Calculated properties

Compound  Space group  Theory  Result
K3LiMgMn2Zn7InP9  Cm  DFT-r2SCAN  D_calc 3.70 g/cm3; crystal binding energy relative to isolated atoms 2.82 eV atom⁻¹
Hf2PNSe  P-3m1  r²SCAN+rVV10  D_calc 8.45 g/cm3; energy relative to competing phases 155 meV/atom; crystal binding energy relative to isolated atoms 6.38 eV atom⁻¹; DOS at EF 0.09 per eV per atom
BiWO4  P2/c  r²SCAN+U  D_calc 9.60 g/cm3
Mg2NiP2  P-3m1  r²SCAN+rVV10  D_calc 3.36 g/cm3; energy relative to competing phases 132 meV/atom; crystal binding energy relative to isolated atoms 3.71 eV atom⁻¹; DOS at EF 0.24 per eV per atom